Calculated properties

CaCuO2 in P4/mmm / r2SCANh / computed smallest direct gap: 2.40 eV / calculated density: 4.85 g cm⁻³ / signed distance to the hull of all other phases (positive above): 8 meV atom⁻¹
massicot (PbO) / G0W0 with spin-orbit coupling / computed bandgap: 3.1 eV; vs experimental value: band gap = 2.8 eV (massicot)
MgFe(CO₃)₂ in R-3, no. 148 / HSE06 / computed smallest direct gap: 3.94 eV
Zr₂Si(101) in I4/mcm, no. 140 / r2SCAN (remark: on (101), next to Si and Zr) / H₂ dissociated-state energy with the fragments next to each other (r2SCAN meta-GGA): -1.50 eV
K₂Tc₃S₆ in C2/c, no. 15 / r2SCAN+rVV10 / elastic shear modulus: 23 GPa / Young's modulus: 58 GPa
Sr₂NiO₃F in I4mm, no. 107 / r2SCAN (remark: the magnetic order is undecided) / magnetization M: 0.1 μB per atom
post-perovskite CaSnO₃ / r2SCAN / magnetization M: 0.0 μB per atom
Mn2SiS4 in Pnma / PBEsol / calculated density: 3.45 g cm⁻³ / signed distance to the hull of all other phases (positive above): 94 meV atom⁻¹; vs experimental value: Mn2SiS4 (phase not stated): density = 3.11 g/cm³ (orthorhombic)
BaPd₆Ga₄(11-20) in P-6m2, no. 187 / r2SCAN / E_surf: 1.1 J m⁻²
UMoO₆(110) in P2₁/c, no. 14 / r2SCAN+rVV10 (remark: about 0.9 eV less on a face of like energy) / E_vac − E_CBM (semilocal DFT): 6.27 eV / semilocal IP: 8.79 eV
CaSc₂O₄(001) in Pnma, no. 62 / r2SCAN / E_ads of intact H₂O with the calculation's own functional: -0.79 eV
LiMn2I6 in C2/m, face: (0 0 1) / a learned potential, on slabs that it relaxed and DFT didn't / Wulff-averaged surface energy from slabs optimized by a machine learning interatomic potential without DFT relaxation: 0.13 J m⁻² / percentage area of the dominant form in the equilibrium habit, from slabs optimised with a machine-learned interatomic potential and not DFT: 39 % / equilibrium morphology flatness from MLFF-optimised slabs without DFT re-optimisation: 1.13 / elongation of the equilibrium crystal shape from slabs relaxed with a machine-learned potential rather than DFT: 1.03 / ECS sphericity from MLFF-relaxed slabs without DFT relaxation: 0.92 / relative area of the {001} form in the equilibrium morphology (slabs optimised with a machine-learning force field, not by DFT): 0.00 %
MgZrO₃ in R3c, no. 161 / HSE06 / average volume per atom: 11 Å3/atom
Mg₂Ti₃O₈ in P6₃mc, no. 186 / HSE06 / electron Fermi-surface complexity factor calculated with the HSE06 hybrid functional: 4.2 / HSE06 electron effective mass along the lightest direction: 1.82 m₀ / minimum same-k energy spacing from the lowest conduction band to the next near the conduction band minimum in HSE06: 0.00 eV / assured electron Fermi-surface complexity factor N_v*K* at the HSE06 level: 4.1 / assured DOS mass m_d* for electrons from HSE06: 6.08 m₀ / min[E_CB2(k) − E_CB1(k)] for k near the CBM (HSE06, up to 5 eV): 0.00 eV
NiAl31O48 in P1 / HSE06 / computed bandgap: 2.4 eV
Gd₁₁LuAl₂₀O₄₈ in F222, no. 22 / HSE06 / computed smallest direct gap: 6.00 eV / computed E_g^SOC: 5.96 eV